Compound  Symmetry  System  Functional  Remark  Result
2H-AlN  -  Ti_Al defect, charge -1, spin 1, about C3v symmetry, nucleus: N with 4 Al at 1.89 Å, 4.26 Å from the atom with the most spin, mean of 6 alike  HSE06  -  ¹⁴N isotropic hyperfine coupling constant 0.41 MHz; ¹⁴N anisotropic hyperfine constant b (A∥ = a + 2b) 0.07 MHz; ¹⁴N NQCC -0.18 MHz; η 0.27; ∫(ρ↑ − ρ↓) dV over the atom's Voronoi cell 0.001 electrons
o-HfO2  #29  nearest-neighbor N_O–N_O pair, charge +3, spin 1/2, on the O site with 3 Hf at a mean 2.10 Å and the O site with 4 Hf at a mean 2.18 Å, about C1 symmetry, nucleus: N with 1 N at 1.17 Å and 2 Hf at 2.21 to 2.24 Å, part of the defect, 1.17 Å from the atom with the most spin  r²SCAN on HSE06 geometries  the electron may be partly the host's own; in a test radical the isotropic part was over 25% off the all-electron value  ¹⁴N isotropic hyperfine coupling constant 6.08 MHz; ¹⁴N anisotropic hyperfine constant b (A∥ = a + 2b) 18.6 MHz
wurtzite GaN  P63mc  Li on Ga's site next to O on N's site, charge +1, spin 1, about C1 symmetry, nucleus: N with 3 Ga at 1.95 Å and 1 Li at 2.31 Å, with the most spin, mean of 2 alike  HSE06  -  ¹⁴N isotropic hyperfine coupling constant 12.7 MHz; ¹⁴N anisotropic hyperfine constant b (A∥ = a + 2b) 17.4 MHz; ¹⁴N NQCC 4.37 MHz; η 0.03; ∫(ρ↑ − ρ↓) dV over the atom's Voronoi cell 0.755 electrons; local s-channel spin population (PAW-sphere projection) 0.019 electrons
h-BN  #194  nearest-neighbor Si_B–O_N pair, at the measured lattice, charge -1, spin 1/2, about C1 symmetry, nucleus: N with 3 B at 1.42 to 1.52 Å, 3.12 Å from the atom with the most spin  HSE06  this charge is never the stable one  ¹⁴N isotropic hyperfine coupling constant 9.66 MHz; ¹⁴N anisotropic hyperfine constant b (A∥ = a + 2b) 1.28 MHz; ¹⁴N NQCC -0.63 MHz; η 0.60; ∫(ρ↑ − ρ↓) dV over the atom's Voronoi cell 0.028 electrons; local s-channel spin population (PAW-sphere projection) 0.003 electrons
β-Si3N4  P63/m  Os on Si's site, charge -1, spin 1/2, about Cs symmetry, nucleus: N with 3 Si at 1.72 to 1.75 Å, 4.55 Å from the atom with the most spin, mean of 2 alike  DD-PBE0 on HSE06 geometries  -  ¹⁴N isotropic hyperfine coupling constant 3.94 MHz; ¹⁴N anisotropic hyperfine constant b (A∥ = a + 2b) 0.47 MHz; ¹⁴N NQCC -2.33 MHz; ∫(ρ↑ − ρ↓) dV over the atom's Voronoi cell 0.009 electrons
θ-Al2O3  -  nearest-neighbor N_O–Ga_Al pair, charge 0, spin 1/2, on the Al site with 4 O at a mean 1.77 Å and the O site with 3 Al at a mean 1.79 Å, about C1 symmetry, nucleus: N with 2 Al at 1.82 to 1.90 Å and 1 Ga at 1.85 Å, part of the defect and with the most spin  PBEsol on HSE06 geometries  -  ¹⁴N isotropic hyperfine coupling constant 20.4 MHz; ¹⁴N anisotropic hyperfine constant b (A∥ = a + 2b) 36.8 MHz; ¹⁴N NQCC 4.57 MHz; ∫(ρ↑ − ρ↓) dV over the atom's Voronoi cell 0.782 electrons
baddeleyite (ZrO2)  -  nearest-neighbor N_O–N_O pair, charge +1, spin 1/2, on the O site with 3 Zr at a mean 2.09 Å and the O site with 3 Zr at a mean 2.09 Å, about C1 symmetry, nucleus: N with 1 N at 1.35 Å and 3 Zr at 2.21 to 2.22 Å, part of the defect, 1.35 Å from the atom with the most spin  PBEsol on HSE06 geometries  -  ¹⁴N isotropic hyperfine coupling constant 1.90 MHz; ¹⁴N anisotropic hyperfine constant b (A∥ = a + 2b) 13.0 MHz; ∫(ρ↑ − ρ↓) dV over the atom's Voronoi cell 0.260 electrons
sinoite (Si2N2O)  -  nearest-neighbor O_N–Al_Si pair, charge +1, spin 1/2, about C1 symmetry, nucleus: N with 2 Si at 1.70 to 1.71 Å and 1 Al at 1.78 Å, 2.87 Å from the atom with the most spin  HSE06  -  ¹⁴N isotropic hyperfine coupling constant 6.15 MHz; ¹⁴N anisotropic hyperfine constant b (A∥ = a + 2b) 3.09 MHz; ¹⁴N NQCC -1.41 MHz; η 0.59; ∫(ρ↑ − ρ↓) dV over the atom's Voronoi cell 0.057 electrons; local s-channel spin population (PAW-sphere projection) 0.003 electrons
ZrHfO4  #7  nearest-neighbor W_Hf–N_O pair, polar orthorhombic phase, Hf and Zr in alternate (001) planes, charge 0, spin 1/2, on the O site with 2 Hf and 1 Zr at a mean 2.11 Å, about C1 symmetry, nucleus: N with 1 W at 1.77 Å, 1 Hf at 2.26 Å and 1 Zr at 2.33 Å, part of the defect, 1.77 Å from the atom with the most spin  PBEsol on HSE06 geometries  -  ¹⁴N isotropic hyperfine coupling constant -2.55 MHz; ¹⁴N anisotropic hyperfine constant b (A∥ = a + 2b) 1.10 MHz; ¹⁴N NQCC -1.88 MHz; ∫(ρ↑ − ρ↓) dV over the atom's Voronoi cell -0.025 electrons
low quartz (SiO2)  -  nearest-neighbor S_O–N_O pair, charge 0, spin 1/2, about C1 symmetry, nucleus: N with 2 Si at 1.68 to 1.69 Å, part of the defect and with the most spin  HSE06  -  ¹⁴N isotropic hyperfine coupling constant 22.1 MHz; ¹⁴N anisotropic hyperfine constant b (A∥ = a + 2b) 35.9 MHz; ¹⁴N NQCC 4.93 MHz; η 0.57; ∫(ρ↑ − ρ↓) dV over the atom's Voronoi cell 0.756 electrons; local s-channel spin population (PAW-sphere projection) 0.017 electrons
anatase TiO2  I41/amd  Al on Ti's site next to N on O's site, charge +1, spin 1/2, about Cs symmetry, nucleus: N with 1 O at 1.33 Å, 1 Al at 1.88 Å and 1 Ti at 1.95 Å, part of the defect and with the most spin  r²SCAN on HSE06 geometries  in a test radical the isotropic part was over 25% off the all-electron value  ¹⁴N isotropic hyperfine coupling constant 43.8 MHz; ¹⁴N anisotropic hyperfine constant b (A∥ = a + 2b) 34.2 MHz